Computed values

cubic SiC (3C, F-43m) doped with 7.6×10²⁰ cm⁻³ Al (1.56% of the Si sites), periodic charge-neutral doping, pristine r2SCAN lattice constants, SOC not included by HSE06 on r2SCAN geometries (remark: this method missed its lab check) → theoretical energy gap change due to doping, between the band edges of host character -0.060 eV
aqueous cleavage of the Si-O bond of Si(OPO(OH)2)(OSiH3)2-OSiH3 (a cluster model of SiO2) by OH⁻, microsolvated by 3 extra waters, 1 mol/L etchant, associative route by ωB97M-V/SMD//B3LYP-D4 (remark: this method missed its lab check) → ΔG‡ component at 25 °C from the electronic energy in vacuum 16.8 kJ mol⁻¹, implicit solvation term in ΔG‡ (25 °C) 23.6 kJ mol⁻¹, zero-point correction to the Gibbs free energy barrier at 25 °C -6.8 kJ mol⁻¹, thermal enthalpy correction to ΔG‡ (excluding ZPE) at 25 °C -6.1 kJ mol⁻¹, contribution of the entropy of activation to ΔG‡ at 25 °C (−TΔS‡) 16.8 kJ mol⁻¹
Al-doped Cu(100) (one substitutional dopant, site 5.4 Å below the surface) by r2SCAN+rVV10 on rescaled rev-vdW-DF2 geometries (remark: the same calculation in rev-vdW-DF2 missed its lab check on pure metals) → Al_Cu defect formation energy with chemical potentials from solid Al and solid Cu -0.72 eV
gas-phase reaction SnH3I → SnH2 + HI by transition-state theory on CCSD(T)//PBE0-D3(BJ) (remark: not checked against measurements; the saddle lies below the separated products) → log10 k∞ (s⁻¹) at 200 °C -5.5, log10 k∞ (s⁻¹) at 300 °C -2.1, log10 k∞ (s⁻¹) at 400 °C 0.3
Σ67 (337)[1-10] symmetric tilt grain boundary in fluorite CoSi2 by RPBE (remark: not checked against measurements; may include another fault beside the boundary; a lower structure may exist; may depend on the cell's size) → excess energy of the grain boundary per unit area 0.849 J/m2
CH$_3$C(CH$_2$)CH$_3$* dissociation to CH$_3$C(CH$_2$)CH$_2$* + H* at the (10$\bar{1}$5) surface of ruthenium by r2SCAN+rVV10//rev-vdW-DF2 (remark: the same calculation in rev-vdW-DF2 missed its lab check) → activation barrier relative to the adsorbed reactant 0.14 eV, E$_{TS}$ relative to the gas-phase reactant -1.96 eV
pristine W(110), (cyclopentadienyl)trimethoxohafnium adsorbed on a full inhibitor layer of bis(dimethylamino)dimethylsilane (bound by SiMe2(NMe2)2 → SiC4H12N* + C2H6N*; 1.3 per nm²), less one molecule per cell,, in-plane cell area 1.48 nm² by r2SCAN+rVV10 (remark: not checked against measurements) → molecular ΔE$_{ads}$ (negative for binding) -2.82 eV
surface-fluorinated bixbyite In$_2$O$_3$(111) (F coverage: 3.4 atoms/nm²), reaction In(OCH3)* + 2 F* → In vacancy + InF2(OCH3)(g) at a top In atom (originally bonded to 3 O and 3 F), 1.78 nm² slab cell by HSE06-D3(BJ)//r2SCAN+rVV10 (remark: not checked against measurements) → E$_{des}$(etch product) 6.46 eV
gas-phase reaction SiH3(SH) → SiH3 + SH by r2SCAN-D4//PBE0-D3(BJ) (remark: not checked against measurements) → bond dissociation enthalpy, ΔH_298 351.3 kJ mol⁻¹
InGaZnO$_4$ in a low-density amorphous state at 5.53 g/cm³, Zn atom (neighbours O at 1.96, 1.99, 2.02 and 2.04 Å; nearest metal In at 2.99 Å; 2.67 Å from the defect) at interstitial H (charge +1; as a hydroxyl; nearest metals Zn at 2.4 Å, Zn at 2.5 Å, Zn at 2.7 Å, In at 3.1 Å and Ga at 3.4 Å) by r2SCAN ΔSCF (remark: not checked against measurements; a learned potential made the glass; includes a lasting rearrangement of the glass; without the cell's charged background, about 0.2 eV higher per unit of positive charge) → zinc 2p core-level binding energy minus its mean value in the film without defects 0.13 eV
BaTiO$_3$ in P4mm, cleavage on the (100) plane, tetragonal perovskite structure, cut between atomic planes 1.99 Å apart, with Ti and O outermost on one side and Ba and O on the other by r2SCAN+rVV10 on r2SCAN geometries (remark: not checked against measurements; in r2SCAN the structure is unstable, or nearly so, even before it's strained; may depend on the slab's thickness) → Griffith work of fracture after relaxation in a 1×1 in-plane cell (both fracture surfaces together) 2.67 J/m2, sum of the unrelaxed surface energies of the two cleavage faces (γ$_1$ + γ$_2$) 2.98 J/m2
Mg + Xe system (two neutral atoms in free space), minimum-energy electronic state among those found by scalar-relativistic r2SCAN → energy of the second-lowest electron configuration found relative to the lowest at r = 0.9 Å 0.24 eV, energy of the second-lowest electron configuration found relative to the lowest at r = 1 Å 0.35 eV, energy of the second-lowest electron configuration found relative to the lowest at r = 1.1 Å 0.52 eV, energy of the second-lowest electron configuration found relative to the lowest at r = 1.2 Å 0.71 eV, energy of the second-lowest electron configuration found relative to the lowest at r = 1.3 Å 0.88 eV
CdS in P6$_3$mc, I2 stacking fault on (0001), 2% biaxial compressive strain in the plane by LDA on r2SCAN geometries (remark: not checked against measurements) → planar fault energy 3.4 mJ/m²
Ar + Ru system (two neutral atoms in free space), ΔE = E$_{pair}$ − ΣE_atom, lowest electronic state identified by scalar-relativistic PBE0 (remark: not checked against measurements) → interaction energy at a separation of 3.25 Å 0.045 eV
gaseous Au(CNMe), name: (methyl isocyanide)gold by binary-encounter-Bethe (BEB) theory on Hartree-Fock orbitals with an ωB97M-V threshold (remark: not checked against measurements; Hartree-Fock's electronic state may differ from DFT's) → electron-impact total ionization cross section (TICS) at 8 eV 0.550 Å², electron-impact total ionization cross section (TICS) at 10 eV 1.09 Å², electron-impact total ionization cross section (TICS) at 12 eV 1.67 Å², electron-impact total ionization cross section (TICS) at 15 eV 3.05 Å², electron-impact total ionization cross section (TICS) at 20 eV 5.40 Å², electron-impact total ionization cross section (TICS) at 30 eV 8.90 Å²
gaseous Hf(OH)4, name: tetrahydroxohafnium by r2SCAN-D4//ωB97X-D3(BJ) (remark: not checked against measurements) → vertical ionization energy 10.05 eV, adiabatic ionization energy (AIE) 10.09 eV
w-ZnO(10$\bar{1}$0) (wurtzite) following HCl adsorption on the clean surface to θ = 1.5 nm⁻², 1.34 nm² slab cell by r2SCAN+rVV10 → back bonds broken per computational cell 0.0
gas-phase reaction Al(Me-amd)(CH3)2 → Al(Me-amd)(CH3) + CH3, Me-amd: N,N'-dimethylacetamidinate by optB88-vdW//PBE0-D3(BJ) (remark: not checked against measurements) → ΔH$_{rxn}$ at 298 K 336.4 kJ mol⁻¹
ZrO$_2$ in the polar orthorhombic Pca2_1 structure with La replacing 12.5% and Si replacing 6.25% of the cations, charge-balanced by vacancies on 3.12% of the O sites, zero external stress, random alloy modelled by one Zr$_{26}$La$_4$Si$_2$O$_{62}$ SQS by LDA (remark: not checked against measurements; the polar phase is strongly distorted) → average high-frequency dielectric constant ε$_∞$ 5.18
loss of NH$_3$ from gas-phase GaCl(NH$_3$)⁺ to form GaCl⁺ by ωB97M-V//ωB97X-D3(BJ) (remark: not checked against measurements) → energy change on dissociation at 0 K 2.16 eV
atomic F adsorbed on Mo/Si-terminated tetragonal MoSi2(110) by optB88-vdW//rev-vdW-DF2 (remark: the same calculation in rev-vdW-DF2 missed its lab check) → binding energy to the surface (negative if bound) -4.95 eV, formation energy relative to HF(g) and H$_2$(g) -1.15 eV
As + W system (two neutral atoms in free space), ΔE = E$_{pair}$ − ΣE_atom, lowest electronic state identified by scalar-relativistic MP2 (remark: not checked against measurements; lacks spin-orbit coupling, which matters here) → interaction energy at a separation of 1.8 Å 0.314 eV, interaction energy at a separation of 2 Å -2.388 eV, interaction energy at a separation of 2.2 Å -2.805 eV
beta-Si3N4 in P63/m, interstitial H next to interstitial O, net spin 1 μB at charge 0 and 0 μB at charge -1, in a metastable form at charge -1 by HSE06 (remark: one charge is never the lowest (negative U); such barriers missed their lab check, and real ones can be far lower) → classical e⁻ capture barrier (CCD curve crossing, q$_{initial}$ = 0) 2.19 eV
the reaction CH3CHCH2* → CH3CCH2* + H* on N/Ti-terminated TiN(100) by optB88-vdW//rev-vdW-DF2 (remark: not checked against measurements) → reaction energy for separately adsorbed reactants and products 0.96 eV